Simulation summary

As1 Ga1 (F4̄3m), Ga-core undissociated 60° dislocation with Si on the As site,, Burgers vector 1/2⟨110⟩, line along ⟨110⟩, glide plane (111), core structure: glide set, with a 5/7 ring and a single period, one defect per 16.0 Å of line by HSE06 on r²SCAN geometries (remark: not checked against measurements) => most stable charge state at the dislocation core with the Fermi level at mid-gap -1 e, most stable charge state in the bulk with the Fermi level at mid-gap -1 e